Simulation summary

Calculations on W substituting for Nb (4-fold site) in Nb5Si3 [Fmmm] (1 in 20) with PBEsol yield a lattice constant a of 9.227 Å, a lattice constant b of 9.237 Å, a lattice constant c of 11.81 Å, a mean distance from the doped site to its 4 nearest neighbours of 2.540 Å and a change in volume per atom of -0.557 %.